DFT results

Calculations on SiH3SiH2 on the (0001) surface of ruthenium precovered with 5.9 oxygen atoms per nm² (cell cross-section 1.02 nm^2) with r2SCAN+rVV10//rev-vdW-DF2 (remark: the same calculation in rev-vdW-DF2 missed its lab check on clean surfaces; an adsorbate has partly split; an adsorbed state may be short-lived) yield an E_ads − E_ads(clean surface), positive if weaker of 1.13 eV.
Calculations on Ti(N(CH3)2)4 adsorbed on Si-terminated C54-TiSi2(111) precovered with 17.6 Ti per nm² (cell cross-section 1.82 nm^2) with r2SCAN+rVV10//rev-vdW-DF2 (remark: the same calculation in rev-vdW-DF2 missed its lab check on clean surfaces; the program warned about an electronic state; it binds differently on the clean surface) yield an E_ads − E_ads(clean surface), positive if weaker of -1.56 eV.